{"formula": "AgMnBr3 (silver manganese bromide)", "sg": "No. 12", "xc": "SOGGA", "magnetic moment [μB/atom]": 1.00}
{"formula": "intermetallic TiCo3(0001) surface", "sg": "No. 166", "case": "18.4 Å thick film", "xc": "BEEF-vdW", "remark": "doubtful", "magnetic moment [μB/atom]": 0.68}
{"formula": "intermetallic Mn2RuAl5", "sg": "No. 44", "xc": "DFT-r2SCAN", "remark": "doubtful", "magnetic moment [μB/atom]": 0.39}
{"formula": "intermetallic FeCoNi3(1 1 0) surface", "sg": "No. 107", "case": "3.5 Å thick film", "xc": "DFT-r2SCAN", "magnetic moment [μB/atom]": 1.50}
{"formula": "RhCo", "sg": "I41/amd", "case": "(100) surface, 7.2 Å film", "xc": "DFT-HSE06", "magnetic moment [μB/atom]": 1.66}
{"formula": "intermetallic Fe2Pd5Pt", "sg": "No. 139", "xc": "DFT (LDA)", "magnetic moment [μB/atom]": 1.05}
{"formula": "intermetallic MgNi5(0 1 0) surface", "sg": "No. 65", "case": "10.7 Å thick film", "xc": "SOGGA", "magnetic moment [μB/atom]": 0.41}
{"formula": "α-TeVO4(0 0 1) surface", "sg": "No. 14", "case": "12.1 Å thick film", "xc": "DFT-HSE06", "magnetic moment [μB/atom]": 0.17}
{"formula": "TiAlCoCu2", "sg": "Cmcm", "xc": "WC", "magnetic moment [μB/atom]": 0.16}
{"formula": "NpCu2Ge2 (neptunium copper germanide)", "sg": "No. 139", "xc": "DFT-HSE06", "magnetic moment [μB/atom]": 0.77}
{"formula": "SrCoNiP2", "sg": "I-4m2", "case": "(100) surface, 3.8 Å film", "xc": "DFT-PBEsol", "magnetic moment [μB/atom]": 0.00}
{"formula": "Rb2ReCl6 (rubidium rhenium chloride)", "sg": "No. 225", "case": "(1 1 1) surface plane, 11.5 Å thick film", "xc": "DFT-HSE06", "remark": "not the ground state", "magnetic moment [μB/atom]": 0.33}
{"formula": "MgLa2MnO6 (magnesium lanthanum manganese oxide)", "sg": "No. 148", "case": "(11-20) surface plane, 8.2 Å thick film", "xc": "DFT-PBEsol", "magnetic moment [μB/atom]": 0.30}
{"formula": "HfNbMnCo", "sg": "F-43m", "case": "(110) surface, 6.5 Å film", "xc": "DFT-r2SCAN", "magnetic moment [μB/atom]": 0.68}
{"formula": "LiFeHf2O6 (lithium iron hafnium oxide)", "sg": "No. 146", "xc": "PBEsol+SOC", "magnetic moment [μB/atom]": 0.50}
{"formula": "VCrMnSi (vanadium chromium manganese silicide)", "sg": "No. 216", "case": "(1 1 0) surface plane, 6.0 Å thick film", "xc": "DFT-r2SCAN", "remark": "doubtful", "magnetic moment [μB/atom]": 0.94}
{"formula": "Pd5Ni7", "sg": "C2/m", "case": "(100) surface, 11.7 Å film", "xc": "DFT-r2SCAN", "magnetic moment [μB/atom]": 0.65}
{"formula": "intermetallic NiCu", "case": "(001) slab, ~8 Å thick ({10-11} of the parent hexagonal lattice)", "xc": "DFT-PBEsol", "magnetic moment [μB/atom]": 0.12}
{"formula": "intermetallic CoPd2Al3", "sg": "No. 123", "xc": "DFT-r2SCAN", "magnetic moment [μB/atom]": 0.11}
{"formula": "BaMoF6 (barium molybdenum fluoride)", "case": "(11-20) slab, thickness: approx. 11 Å, indexing: ordered cell, substitution: Br for outermost F", "xc": "mBEEF", "magnetic moment [μB/atom]": 0.25}
{"formula": "Rb3NiO2 (rubidium nickel oxide)", "case": "(100) slab, approximately 9 Å thick, with Cs on the outermost Rb sites", "xc": "DFT-HSE06", "magnetic moment [μB/atom]": 0.17}
{"formula": "intermetallic Fe2Rh3Cu(10-10) surface", "sg": "No. 164", "case": "3.6 Å thick film", "xc": "DFT-PBEsol", "remark": "doubtful: the cell's symmetry or starting geometry may have kept it from a lower structure", "magnetic moment [μB/atom]": 1.53}
{"formula": "VSe2 (vanadium selenide)", "sg": "No. 63", "xc": "rVV10", "magnetic moment [μB/atom]": 0.31}
{"formula": "GdPtP (gadolinium platinum phosphide)", "sg": "No. 187", "case": "(11-20) surface plane, 4.1 Å thick film", "xc": "DFT-HSE06", "magnetic moment [μB/atom]": 2.34}
{"formula": "intermetallic MnFe2Ni3(1 0 0) surface", "sg": "No. 12", "case": "3.7 Å thick film", "xc": "DFT (LDA)", "magnetic moment [μB/atom]": 1.91}
{"formula": "Mg3MnO4 (magnesium manganese oxide)", "sg": "No. 139", "case": "(1 0 0) surface plane, 10.6 Å thick film", "xc": "DFT-PBEsol", "remark": "not the ground state", "magnetic moment [μB/atom]": 0.62}
{"formula": "intermetallic FeZn", "sg": "No. 123", "xc": "DFT-HSE06", "magnetic moment [μB/atom]": 1.39}
{"formula": "Li4IrO4", "sg": "I4/m", "xc": "r2SCAN+D3(BJ)-ATM", "remark": "not the ground state", "magnetic moment [μB/atom]": 0.33}
{"formula": "KSmS2 (potassium samarium sulfide)", "sg": "No. 166", "case": "(11-20) surface plane, 4.1 Å thick film", "xc": "DFT-PBEsol", "magnetic moment [μB/atom]": 1.25}
{"formula": "intermetallic Ni4Co3In3", "sg": "No. 10", "xc": "DFT-HSE06", "magnetic moment [μB/atom]": 0.78}
{"formula": "TbB6 (terbium boride)", "sg": "No. 221", "xc": "DFT-r2SCAN", "magnetic moment [μB/atom]": 0.82}
{"formula": "intermetallic MnRh5Cu2(1 0 0) surface", "sg": "No. 139", "case": "7.5 Å thick film", "xc": "DFT-PBEsol", "magnetic moment [μB/atom]": 0.31}